DFT results

stannous pyrophosphate (C2/c) by r2SCAN+rVV10 => NN P–O separation 1.51 Å, NN Sn–O separation 2.09 Å
Ta2RhS6 (C2/m) by r2SCAN+rVV10 => NN Rh–S separation 2.32 Å, NN Ta–S separation 2.47 Å